crystal; case; functional; remark; zero-point energy change on sublimation [kJ mol⁻¹]
solid Ga(C8H14NO)(NMe2)2 (C8H14NO has SMILES CC([O-])=CC(C)=NC(C)C); molecular crystal, sp. gr. P21/c, Z(primitive) = 4; rev-vdW-DF2; this method missed its lab check on differences between like compounds; -5.9
solid Os(C5Me5)H5; molecular solid, space group P21212, 4 formula units in the primitive cell; rev-vdW-DF2; this method missed its lab check on differences between like compounds; -3.5
MnSn(CO)5Cl3 in solid form; molecular crystal, sp. gr. P21/c, Z(primitive) = 8; rev-vdW-DF2; this method missed its lab check on differences between like compounds; -2.9
Fe(C11H16N)2 in solid form; molecular solid, space group P21212, 2 formula units in the primitive cell; rev-vdW-DF2; this method missed its lab check on differences between like compounds; -1.9
SeOF2 in solid form; molecular crystal, space group Pca21, 4 formula units per primitive cell; rev-vdW-DF2; "this method missed its lab check on differences between like compounds; the crystal's bond lengths may be wrong, to judge by measurements"; -3.0